Q: What does HSE06 on r²SCAN geometries give for an O atom (bonded to 1 In and 3 Zn; 2.88 Å from the defect) at interstitial H (charge -1; as a hydroxyl; nearest metals Zn at 2.3 Å, Zn at 2.5 Å, Zn at 2.5 Å, Zn at 2.5 Å and In at 2.8 Å) in amorphous indium-zinc oxide (1:5 In:Zn) (remark: such values missed their lab check; a learned potential made the glass; it may ionize in a larger cell; metals trap two of the electrons, and in HSE06 such forms are almost never as stable as charge +1; includes a lasting rearrangement of the glass; the sign means little, as η is near 1)?
A: The quadrupole coupling C_Q of ¹⁷O is 2.44 MHz.

Q: What does LAK on r²SCAN geometries give for an O atom (bonded to 4 In; 2.36 Å from the defect) at interstitial H (charge -1; as a hydroxyl; nearest metals In at 2.4 Å, In at 2.5 Å, In at 2.5 Å, In at 2.9 Å and Ga at 3.2 Å) in amorphous indium-gallium oxide (2:1 In:Ga) (remark: such values missed their lab check; a learned potential made the glass; it may ionize in a larger cell; metals trap two of the electrons, and in HSE06 such forms are almost never as stable as charge +1; includes a lasting rearrangement of the glass; the sign means little, as η is near 1)?
A: The quadrupole coupling C_Q of ¹⁷O is 2.50 MHz.

Task: estimate the LAK on r²SCAN geometries result for an O atom (neighbours Ga at 1.82 Å (which has 4 O), Zn at 1.91 Å (5 O), Zn at 1.91 Å (4 O); 3.08 Å from the defect) at an O vacancy holding two H (charge 0; as two H on metals; the missing O was bonded to 1 Ga and 3 Zn; nearest metals Zn at 2.0 Å, Ga at 2.2 Å, Zn at 2.3 Å, Zn at 2.3 Å and Ga at 3.3 Å) in amorphous Ga-Zn oxide (Ga:Zn = 1:2) (remark: such values missed their lab check; a learned potential made the glass).
Answer: quadrupole coupling C_Q of ¹⁷O 3.95 MHz and field-gradient asymmetry η 0.75

Task: estimate the DFT (r2SCAN) result for an O atom (bonded to 2 In and 1 Zn; 3.35 Å from the defect) at an O vacancy holding one H (charge -1; as H on metal; the missing O was bonded to 2 In and 2 Zn; nearest metals Zn at 1.8 Å, Zn at 2.0 Å, In at 2.1 Å, In at 2.6 Å and Zn at 3.8 Å) in amorphous-phase InGaZnO₄ (remark: such values missed their lab check; a learned potential made the glass; it may ionize in a larger cell; metals trap two of the electrons, and in HSE06 such forms are almost never as stable as charge +1).
Answer: quadrupole coupling C_Q of ¹⁷O 2.65 MHz and field-gradient asymmetry η 0.24

Task: estimate the DFT (r2SCAN) result for an O atom (bonded to 2 In and 2 Zn; 2.84 Å from the defect) at an O vacancy holding two H (charge +2; as one H on metal and a hydroxyl; the missing O was bonded to 2 In and 2 Zn; nearest metals In at 1.9 Å, Zn at 2.1 Å, Zn at 2.2 Å, Ga at 3.1 Å and In at 3.2 Å) in amorphous oxide with a metal composition of In:Ga:Zn = 1:1:4 (remark: such values missed their lab check; a learned potential made the glass).
Answer: quadrupole coupling C_Q of ¹⁷O 2.10 MHz and field-gradient asymmetry η 0.65

Task: estimate the HSE06 on r²SCAN geometries result for an O atom (bonded to 4 In at 2.14 to 2.28 Å) in amorphous oxide with a metal composition of In:Ga:Zn = 4:1:1 (defect-free, melt-quenched sample 7) (remark: such values missed their lab check; a learned potential made the glass).
Answer: quadrupole coupling C_Q of ¹⁷O -2.40 MHz

Q: What does DFT (r2SCAN) give for an O atom (bonded to 1 Ga and 3 Zn; 3.72 Å from the defect) at an O vacancy holding one H (charge -1; as H on metal; the missing O was bonded to 3 In; nearest metals In at 1.9 Å, In at 2.2 Å, In at 2.2 Å, Zn at 3.5 Å and Zn at 3.5 Å) in amorphous oxide with a metal composition of In:Ga:Zn = 3:1:2 (remark: such values missed their lab check; a learned potential made the glass; it may ionize in a larger cell; metals trap two of the electrons, and in HSE06 such forms are almost never as stable as charge +1; includes a lasting rearrangement of the glass)?
A: The quadrupole coupling C_Q of ¹⁷O is 3.89 MHz and the field-gradient asymmetry η is 0.69.

Task: estimate the HSE06 on r²SCAN geometries result for an O atom (bonded to 2 In and 2 Zn at 1.95 to 2.20 Å) in amorphous In-Zn oxide (In:Zn = 1:2) (defect-free, quenched sample 3) (remark: such values missed their lab check; a learned potential made the glass).
Answer: quadrupole coupling C_Q of ¹⁷O 1.89 MHz

Q: What does LAK on r²SCAN geometries give for an O atom (bonded to 3 Ga; 2.38 Å from the defect) at interstitial H (charge -1; as H on metal; nearest metals Ga at 1.7 Å, Ga at 1.9 Å, Ga at 2.8 Å, Ga at 3.2 Å and Ga at 3.3 Å) in amorphous-phase Ga₂O₃ (remark: such values missed their lab check; a learned potential made the glass; usually not the lowest form at this charge)?
A: The quadrupole coupling C_Q of ¹⁷O is 5.36 MHz.

Q: What does HSE06 on r²SCAN geometries give for an O atom (bonded to 1 Ga and 3 Zn; 3.48 Å from the defect) at interstitial H (charge -1; as a hydroxyl; nearest metals Zn at 2.5 Å, Zn at 2.5 Å, In at 2.7 Å, Ga at 2.7 Å and Zn at 3.2 Å) in amorphous oxide with a metal composition of In:Ga:Zn = 2:1:3 (remark: such values missed their lab check; a learned potential made the glass; it may ionize in a larger cell; metals trap two of the electrons, and in HSE06 such forms are almost never as stable as charge +1)?
A: The quadrupole coupling C_Q of ¹⁷O is -1.80 MHz.

Task: estimate the LAK on r²SCAN geometries result for an O atom (bonded to 2 In and 1 Ga; 2.97 Å from the defect) (the lower in coupling of 2 such) at an O vacancy (charge +2; the missing O was bonded to 1 In and 2 Ga; nearest metals Ga at 1.7 Å, Ga at 1.8 Å, In at 2.1 Å, Ga at 2.9 Å and Ga at 3.2 Å) in amorphous indium-gallium oxide (1:1 In:Ga) (remark: such values missed their lab check; a learned potential made the glass; includes a lasting rearrangement of the glass).
Answer: quadrupole coupling C_Q of ¹⁷O 4.93 MHz

Q: What does DFT (r2SCAN) give for an O atom (bonded to 1 In and 2 Ga; 2.56 Å from the defect) at interstitial H (charge -1; as H on metal; nearest metals In at 1.8 Å, Ga at 2.4 Å, Ga at 2.9 Å, In at 2.9 Å and Zn at 3.0 Å) in amorphous oxide with a metal composition of In:Ga:Zn = 3:2:1 (remark: such values missed their lab check; a learned potential made the glass; usually not the lowest form at this charge)?
A: The quadrupole coupling C_Q of ¹⁷O is 5.77 MHz and the field-gradient asymmetry η is 0.24.

Q: What does DFT (r2SCAN) give for an O atom (bonded to 1 In and 2 Ga at 1.82 to 2.04 Å) in amorphous indium-gallium oxide (1:5 In:Ga) (defect-free, melt-quenched sample 3) (remark: such values missed their lab check; a learned potential made the glass)?
A: The quadrupole coupling C_Q of ¹⁷O is 4.66 MHz and the field-gradient asymmetry η is 0.53.

Task: estimate the HSE06 on r²SCAN geometries result for an O atom (bonded to 2 Ga; to 3 Ga without the defect; 2.70 Å from the defect) at an O vacancy (charge 0; the missing O was bonded to 3 Ga; nearest metals Ga at 1.5 Å, Ga at 1.8 Å, Ga at 2.4 Å, Zn at 3.2 Å and Ga at 3.5 Å) in amorphous Ga-Zn oxide (Ga:Zn = 5:1) (remark: such values missed their lab check; a learned potential made the glass).
Answer: quadrupole coupling C_Q of ¹⁷O 5.95 MHz

Q: What does DFT (r2SCAN) give for an O atom (bonded to 2 Ga and 1 Zn at 1.82 to 2.02 Å) in amorphous In-Ga-Zn oxide (In:Ga:Zn = 2:3:1) (defect-free, quenched sample 7) (remark: such values missed their lab check; a learned potential made the glass)?
A: The quadrupole coupling C_Q of ¹⁷O is 5.98 MHz and the field-gradient asymmetry η is 0.12.

Task: estimate the HSE06 on r²SCAN geometries result for an O atom (bonded to 2 In and 1 Ga at 1.83 to 2.15 Å) in amorphous In-Ga-Zn oxide (In:Ga:Zn = 1:4:1) (defect-free, quenched sample 8) (remark: such values missed their lab check; a learned potential made the glass).
Answer: quadrupole coupling C_Q of ¹⁷O 5.06 MHz

Task: estimate the LAK on r²SCAN geometries result for an O atom (bonded to 1 In and 3 Ga; 2.82 Å from the defect) at interstitial H (charge -1; as a hydroxyl; nearest metals In at 2.5 Å, In at 2.5 Å, In at 2.5 Å, Ga at 2.9 Å and Ga at 3.1 Å) in amorphous indium-gallium oxide (1:2 In:Ga) (remark: such values missed their lab check; a learned potential made the glass; metals trap two of the electrons, and in HSE06 such forms are almost never as stable as charge +1; includes a lasting rearrangement of the glass).
Answer: quadrupole coupling C_Q of ¹⁷O -2.49 MHz

Q: What does HSE06 on r²SCAN geometries give for an O atom (bonded to 1 Ga and 3 Zn; 3.71 Å from the defect) at an O vacancy (charge +2; the missing O was bonded to 2 Ga and 1 Zn; nearest metals Ga at 1.9 Å, Zn at 2.0 Å, Ga at 2.7 Å, Ga at 3.3 Å and Zn at 3.4 Å) in amorphous gallium-zinc oxide (1:1 Ga:Zn) (remark: such values missed their lab check; a learned potential made the glass)?
A: The quadrupole coupling C_Q of ¹⁷O is 3.27 MHz.

Task: estimate the HSE06 on r²SCAN geometries result for an O atom (neighbours Zn at 1.96 Å (which has 4 O), Zn at 1.98 Å (4 O), Zn at 2.03 Å (4 O), In at 2.20 Å (5 O); 2.44 Å from the defect) at an O vacancy (charge 0; the missing O was bonded to 2 In and 2 Zn; nearest metals In at 1.6 Å, In at 1.9 Å, Zn at 2.3 Å, Zn at 2.7 Å and Zn at 2.9 Å) in amorphous oxide with a metal composition of In:Ga:Zn = 5:1:6 (remark: such values missed their lab check; a learned potential made the glass).
Answer: quadrupole coupling C_Q of ¹⁷O 2.21 MHz and field-gradient asymmetry η 0.77

Q: What does HSE06 on r²SCAN geometries give for an O atom (bonded to 2 In and 2 Zn; 2.76 Å from the defect) at an O vacancy holding two H (charge +2; as one H on metal and a hydroxyl; the missing O was bonded to 2 In and 2 Zn; nearest metals Zn at 2.2 Å, In at 2.2 Å, Zn at 2.3 Å, In at 2.6 Å and In at 2.9 Å) in amorphous In-Zn oxide (In:Zn = 2:1) (remark: such values missed their lab check; a learned potential made the glass; includes a lasting rearrangement of the glass)?
A: The quadrupole coupling C_Q of ¹⁷O is -3.16 MHz.

Task: estimate the DFT (r2SCAN) result for an O atom (bonded to 4 In; 3.87 Å from the defect) at interstitial H (charge -1; as a hydroxyl; nearest metals In at 2.5 Å, In at 2.7 Å, In at 2.8 Å, In at 2.9 Å and In at 2.9 Å) in amorphous-phase In₂O₃ (remark: such values missed their lab check; a learned potential made the glass; it may ionize in a larger cell; metals trap two of the electrons, and in HSE06 such forms are almost never as stable as charge +1; includes a lasting rearrangement of the glass).
Answer: quadrupole coupling C_Q of ¹⁷O -1.78 MHz and field-gradient asymmetry η 0.33

Task: estimate the HSE06 on r²SCAN geometries result for an O atom (bonded to 4 In; 3.04 Å from the defect) at an O vacancy (charge 0; the missing O was bonded to 3 In; nearest metals In at 1.8 Å, In at 1.9 Å, In at 2.2 Å, Zn at 3.4 Å and Zn at 3.5 Å) in amorphous indium-zinc oxide (5:1 In:Zn) (remark: such values missed their lab check; a learned potential made the glass; it may ionize in a larger cell; includes a lasting rearrangement of the glass).
Answer: quadrupole coupling C_Q of ¹⁷O -2.11 MHz

Q: What does HSE06 on r²SCAN geometries give for an O atom (bonded to 2 Ga and 1 Zn at 1.84 to 2.03 Å) in amorphous oxide with a metal composition of In:Ga:Zn = 1:1:2 (defect-free, melt-quenched sample 8) (remark: such values missed their lab check; a learned potential made the glass)?
A: The quadrupole coupling C_Q of ¹⁷O is 4.09 MHz.

Task: estimate the HSE06 on r²SCAN geometries result for an O atom (bonded to 1 In, 1 Ga and 1 Zn; 1.80 Å from the defect) at interstitial H (charge +1; as a hydroxyl; nearest metals Zn at 2.5 Å, In at 2.5 Å, Ga at 2.7 Å, In at 2.7 Å and In at 2.9 Å) in amorphous oxide with a metal composition of In:Ga:Zn = 2:1:1 (remark: such values missed their lab check; a learned potential made the glass; includes a lasting rearrangement of the glass).
Answer: quadrupole coupling C_Q of ¹⁷O 4.82 MHz